Calculations on tetragonal As2 Ga1 Ni7 Sb2 in I4/mmm with r2SCAN yield a bare conduction-electron plasma energy Ep of 4.26 eV, a minimum principal-axis bare plasma energy ħω_p,min of 1.87 eV, a lowest plasmon energy of 17.70 eV, a plasmonic FOM (−Re ε/Im ε) at 633 nm of 0.43, a solar absorptance of an opaque sample of 33 % and a daylight transmission at 10 nm thickness of 22 %.

Calculations on Nb4Fe5Zn in P4/mmm with r2SCAN yield a Nb 4d partial density of states at the Fermi level per eV per Nb atom of 0.51, a Fe 3d partial density of states at the Fermi level per eV per Fe atom of 0.49 and a Zn 3d partial density of states at the Fermi level per eV per Zn atom of 0.011.

With r2SCAN, we obtain for monoclinic Hf2 N3 Y2 in C2/m a Vzz(Y) of -1.58 ×10²¹ V/m², a ηQ(Y) of 0.48, a Vzz(Hf) of -20.9 ×10²¹ V/m², a ηQ(Hf) of 0.60, an abs(CQ) for Hf of 1706 MHz and a maximum hafnium nuclear quadrupole resonance (NQR) frequency of 352 MHz.

With r²SCAN+rVV10, we obtain for tetragonal Bi2 Ga1 Sr1 in P4/mmm an E_form of -0.44 eV per atom.

With r2SCAN, we obtain for orthorhombic Mg2 Pd2 Y3 in Cmmm a ⟨q_Bader⟩(Y) of 1.32 e, a ⟨q_Bader⟩(Mg) of -0.25 e and a ⟨q_Bader⟩(Pd) of -1.73 e.

Calculations on tetragonal Cs2 Cu2 Se4 Ti1 in P4₂/mcm with r²SCAN+rVV10 yield a C11 of 68.7 GPa, a C12 of 16.1 GPa, a C13 of 23.1 GPa, a C33 of 50.1 GPa, a C44 of 22.7 GPa and a C66 of 21.1 GPa.

Calculations on rhombohedral Ca4 Mg1 Se5 in R3̄m with r²SCAN+rVV10 yield a ΔE(VB1–VB2) of 0.00 eV.

Calculations on orthorhombic Ge1 Pd1 Pt2 in Fmmm with r2SCAN yield a bare conduction-electron plasma energy Ep of 2.04 eV, a minimum principal-axis bare plasma energy ħω_p,min of 1.99 eV, a lowest plasmon energy of 21.77 eV, a plasmonic FOM (−Re ε/Im ε) at 633 nm of 0.02, a solar absorptance of an opaque sample of 40 % and a daylight transmission at 10 nm thickness of 16 %.

Calculations on monoclinic Br8 Ga2 Pd1 in C2/m with r²SCAN+SOC yield a spin-splitting energy ΔE (VB) of 0.00 meV, a coefficient α of the SOC-induced valence-band spin splitting of 0.00 eV Å, a spin-orbit-induced spin splitting in the conduction band of 0.00 meV and a SOC-induced spin-splitting parameter α (conduction band) of 0.00 eV Å.

Calculations on C32H34N4O10 in P-1 with r²SCAN+rVV10 yield a theoretical min. direct gap of 1.10 eV.

With HSE06, we obtain for monoclinic Fe1 Hf1 K1 S3 in P2₁/m a theoretical E_gap of 1.08 eV.

With r2SCAN, we obtain for tetragonal Ag1 In2 Mg3 in P4/mmm a reflectance (λ = 450 nm) of 81 %, a reflectance (λ = 550 nm) of 82 %, a reflectance (λ = 633 nm) of 84 % and a reflectance (λ = 650 nm) of 83 %.

With r²SCAN+rVV10, we obtain for monoclinic S4 Ta1 Zr1 in P2/m a ratio of absorption cross-section to particle volume for a small sphere suspended in water at wavelengths of 400 to 700 nm of 16 μm²/μm³ and a ratio of absorption cross-section to particle volume for a small sphere suspended in water at wavelengths of 700 to 1350 nm of 8.7 μm²/μm³.

Calculations on cubic Sb3 Se3 Te1 in I4̄3m with r²SCAN+rVV10 yield a shortest Sb–Se bond length of 2.77 angstrom and a shortest Sb–Te bond length of 2.94 angstrom.

With r2SCAN, we obtain for CaAg2GaF8 in P2/m a net magnetization of 0.08 μB per atom.

With r²SCAN+rVV10, we obtain for monoclinic C₆H₈N₁₀ in P2₁/c a C11 of 39.1 GPa, a C12 of 35.5 GPa, a C13 of 18.0 GPa, a C22 of 60.8 GPa, a C23 of 18.0 GPa and a C33 of 17.5 GPa.

With r²SCAN+SOC, we obtain for Fe3Ir in P63/mmc an orbital moment μL of Fe for b-axis magnetisation of 0.079 μB and an orbital contribution to the Fe magnetic moment with spins oriented along the c axis of 0.096 μB.

Calculations on ZrRh4Zn2Si in P4/mmm with r2SCAN yield a volume per atom of 14.0 Å³ per atom.

Calculations on monoclinic Cr1 La2 O6 in C2/c with r2SCAN yield a C11 of 140 GPa, a C12 of 97.3 GPa, a C13 of 81.2 GPa, a C22 of 158 GPa, a C23 of 81.5 GPa and a C33 of 161 GPa.

Calculations on NaMnHfS4 in Cm with r2SCAN yield a resistivity–mean free path product along the worst axis of 565 ×10⁻¹⁶ Ω m² and a charge-current spin polarization Pj of 100 %.

Calculations on tetragonal Cu1 Hf3 Pt12 in P4/mmm with r2SCAN yield an unscreened plasma frequency of 3.32 eV, a Fermi-surface rms average of vF of 3.54 ×10⁵ m/s, a figure of merit ρ0λ of 18.1 ×10⁻¹⁶ Ω m², a minimum plasma energy ħω_p of 1.92 eV, a largest principal plasma frequency of 3.83 eV and a product of bulk resistivity and mean free path (ρ0λ) along the optimal axis of 13.5 ×10⁻¹⁶ Ω m².

With r2SCAN, we obtain for tetragonal Cs1 K2 O4 Tc1 in I4̄2m an in-plane (ab) electron effective mass of 1.4 mₑ and an effective electron mass in the c direction of 4.7 mₑ.

Calculations on triclinic Mn2 O24 P6 Ti3 V1 in P1 with r²SCAN+U yield a shortest P–O bond length of 1.50 angstrom, a shortest Ti–O bond length of 1.86 angstrom, a shortest V–O bond length of 1.94 angstrom and a shortest Mn–O bond length of 2.20 angstrom.

Calculations on tetragonal Al5 Cr2 Hf1 in I4/mmm with r2SCAN yield an abs(CQ) for Cr of 15.6 MHz and a maximum chromium nuclear quadrupole resonance (NQR) frequency of 7.78 MHz.